bare Ir(111) slab, surface Ir atom (bonded to 9 Ir, and to S of the adsorbate; 0.1 Å above the adsorbate-free surface's top heavy atom) beside reacted H2S (split into S (on Ir) and 2 × H (on Ir)), adsorption density 0.98 nm⁻²; PBEsol ΔSCF on r²SCAN+rVV10 geometries (remark: other products may be lower); core-level Ir 4f7/2 binding energy (from the Fermi level, calibrated to one measured line): 60.61 eV; core-level Ir 4f7/2 binding-energy shift (relative to the substrate's own line): -0.19 eV